| Compound | Symmetry | Theory | Distance to the next valence band [eV] |
|---|---|---|---|
| monoclinic Cu₂SiSe₃ | Cc | r²SCAN | 0.07 |
| rhombohedral Y₃BiS₆ | R3̄ | r2SCAN+rVV10 | 0.43 |
| monoclinic C₅H₁₀ | P2₁/c | r2SCAN+rVV10 | 0.00 |
| tetragonal Cs₂CdF₄ | I4/mmm | r²SCAN | 0.00 |
| Rb2Y2TeS3 | P3m1 | r2SCAN+rVV10 | 0.00 |
| orthorhombic Ba₅Ge₂Te₂ | Cmce | r2SCAN+rVV10 | 0.00 |
| triclinic C₂₈H₃₄ | P1̄ | r2SCAN+rVV10 | 0.65 |
| Ba3Y2WO9 | P-3m1 | r²SCAN | 0.03 |
| tetragonal CaAg₂F₈ | P4/mcc | r²SCAN | 0.00 |
| triclinic C₉H₁₃CuN₄S₄ | P1̄ | r2SCAN+rVV10 | 0.06 |
| K3HoBi2Se6 | C2/m | r2SCAN+rVV10 | 0.21 |
| C4H7NO4 | C2/c | r2SCAN+rVV10 | 0.04 |
| CdSe | Pm-3n | r2SCAN+rVV10 | 0.00 |
| monoclinic YBiO₂Se | P2₁/m | r²SCAN | 0.13 |
| orthorhombic RbTlMgF₆ | Imma | r²SCAN | 0.00 |
| Zr2ON2 | P1 | r²SCAN | 0.09 |